| compound | system | method | remark | result |
|---|---|---|---|---|
| wz-AlN alloyed with As at an anion fraction of 4.17% | Al₄₈N₄₆As₂ supercell, cell shape and volume relaxed to zero stress | DFT (PBEsol) | - | longitudinal sound speed along c at open circuit 10.54 km/s |
| amorphous SiO2 with 4.1 OH per nm² | reaction O-[C4H12NSi]* + MoF6 → O-MoF5* + [C4H12NSi]F at a full inhibitor layer of bis(dimethylamino)dimethylsilane (bound by SiMe2(NMe2)2 + H* → SiC4H12N* + C2H7N; 2.1 per nm²), 1.45 nm² cell | rev-vdW-DF2//r²SCAN+rVV10 | not checked against measurements; one patch of a glass that a learned potential made; the slab has a lower form | transition-state energy (relative to the separated reactants) 1.56 eV; activation barrier (from the adsorbed state) 2.16 eV; reaction energy (from the separated reactants to the adsorbed products) 0.27 eV |
| the reaction CH2NC* → CH2* + CN* on Cu(111) | - | harmonic transition-state theory on r²SCAN+rVV10//rev-vdW-DF2 | the same calculation in rev-vdW-DF2 missed its lab check on barriers | log10 of the forward rate constant in s⁻¹ (200 °C) 3.4; log10 of the forward rate constant in s⁻¹ (300 °C) 5.0; log10 of the forward rate constant in s⁻¹ (400 °C) 6.2; log10 of the backward rate constant in s⁻¹ (300 °C, per site at unit coverages) 3.7 |
| atomic Cl adsorbed on bare Ge(100), with buckled dimers (p(2×2)) | coverage 0.78 per nm² | r²SCAN+rVV10 | - | shortest bond from adsorbate Cl to surface Ge 2.19 Å |
| Co substituting for Si at the coincidence interface of B20 CoSi(001) with Ru(0001) | substituting for Si 1.5 Å from the interface plane, one antisite atom per 0.96 nm², matched at 5:15 surface cells, rotated by 11.6°, Ru strained by 2.5% and -1.4% | r2SCAN meta-GGA | not checked against measurements; an idealized interface, with no sites tried inside the Ru; the host has moments that may be an artifact; the interface was relaxed in a higher electronic state | segregation energy from a substitutional site in bulk CoSi (negative if bound) -0.60 eV |
| the aqueous equilibrium [OsO4] + H2O ⇌ [OsO4(OH)]⁻ + H⁺ | - | PBE0-D3(BJ)/SMD//B3LYP-D4 with 12 explicit outer waters | the same calculation in ωB97M-V/SMD missed its lab check; the method's mean absolute error on like measurements is 2.2 log units; a relaxation didn't converge | pKa at 25 °C 11.1 |
| free-standing (101) slab of tetragonal (P42/nmc) HfO₂ with 6 cation layers | indexed on a 3.6 × 3.6 × 5.2 Å cell, bare, doped with 1 Ce for Hf per 45 Å² cell, dopants in the middle layers | r²SCAN+rVV10 | not checked against measurements | mean effective coordination number of Ce 7.8; mean bond length of Ce 2.301 Å; mean Bader charge of Ce 2.40 e; mean change in the bond vectors far from the dopants 0.05 Å |
| aqueous cleavage of the Si-N bond of Si(NH2)2-NH in the ring Si(NH2)2NH(SiH2NH) (a cluster model of silicon nitride) by water | associative mechanism, in pure water, 3 extra water molecules treated explicitly | r²SCAN-D4/SMD//B3LYP-D4 | this method missed its lab check; ωB97M-V's Si-N barriers are far below those from measured etch rates | Gibbs energy barrier at 25 °C (largest rise from the reactants or any minimum reached first) 61.1 kJ/mol; log10 of the Eyring rate per bond in s⁻¹ (25 °C, in pure water) 2.1 |
| clean Mo(110) single-crystal surface | ordered monolayer of the sulfonic acid C18H38O3S (R-SO3H → RSO3* + ½ H2, R = octadecyl) | BEEF-vdW on rev-vdW-DF2 geometries | not checked against measurements; a small difference, which magnifies errors | reaction energy per added molecule (on going from 3.58 to 4.09 per nm², negative if favourable) -2.5 eV; reaction energy per added molecule (on going from 4.09 to 4.77 per nm², negative if favourable) -3.6 eV |
| interstitial O in amorphous In-Ga oxide (In:Ga = 2:1) | at a site where it rests at charge 0 as a peroxide ion, with O bonded to Ga at 2.02 Å, Ga at 2.02 Å, In at 2.30 Å, and O bonded to In at 2.20 Å, In at 2.21 Å | HSE06 (relaxed in HSE06) | a learned potential made the glass; not checked against measurements, and a related check on crystals missed; one site in one model | effective correlation energy U -0.91 eV |
| gas-phase reaction AsH2(NEt2) → AsH2(NHEt) + C2H4 | - | transition-state theory on CCSD(T)//PBE0-D3(BJ) | not checked against measurements | log10 of the high-pressure rate constant in s⁻¹ (200 °C) -16.6; log10 of the high-pressure rate constant in s⁻¹ (300 °C) -11.3; log10 of the high-pressure rate constant in s⁻¹ (400 °C) -7.6 |
| Ti in place of one Mo atom 1.1 Å below the Si-terminated tetragonal MoSi2(112) surface | - | RPBE on rescaled rev-vdW-DF2 geometries | the same calculation in rev-vdW-DF2 missed its lab check on pure metals | substitution energy (Ti taken from solid Ti, Mo returned to solid Mo) 0.05 eV; segregation energy (from the like site 5.0 Å deep, negative if this site is favored) -0.42 eV |
| dissociative electron attachment to gas-phase IrCl₂Br₂ yielding IrClBr₂⁻ + Cl | - | ωB97M-V//ωB97X-D3(BJ) | not checked against measurements; a ground state's spin is unsure | thermochemical threshold energy at 0 K -1.37 eV |
| ruthenium interstitial in amorphous La₂Si₂O₇ | charge state +2, averaged over cells | r2SCAN meta-GGA | a learned potential made the glass | Bader charge of Ru (at the transition state of migration) 1.05 e; net spin moment (at the transition state of migration) 2 μB; distance from Ru to its nearest atom (at the transition state of migration) 1.99 Å; strain energy of the glass (at the transition state of migration) 4.16 eV |
| gaseous SnMe3(NHtBu) | name: (tert-butylamido)trimethyltin | ωB97M-V//ωB97X-D3(BJ) | - | change in the cation's energy on relaxing from the neutral's geometry -0.58 eV |
| low-density a-InGaZnO₄ model with ρ = 5.53 g·cm⁻³ | O atom (neighbours Ga at 1.84 Å (which has 4 O), Zn at 2.04 Å (5 O), In at 2.15 Å (5 O), In at 2.50 Å (5 O); 2.38 Å from the defect) at an O vacancy holding one H (charge +1; as H on metal; the missing O was bonded to 3 Ga and 1 Zn; nearest metals Ga at 2.1 Å, Zn at 2.2 Å, Ga at 2.4 Å, Ga at 2.5 Å and Ga at 3.1 Å) | r2SCAN meta-GGA | not checked against measurements; a learned potential made the glass; the structure isn't a minimum in HSE06; without the cell's charged background, about 0.2 eV higher per unit of positive charge; with the core hole its sign may differ | initial-state O 1s binding-energy shift (relative to its element's mean in the defect-free film) 0.34 eV; initial-state O 1s binding-energy shift (relative to the same atom without the defect) 0.75 eV |